LDA predicts that ZrSi7C4Ge4 [P3m1] (remark: doubtful: it includes the strain energy of another functional's geometry) has a formation energy of 0.13 eV per atom.

PBE+D3(BJ) predicts that Mo4SSe5Te2 [Pm] has a formation energy of -0.59 eV per atom.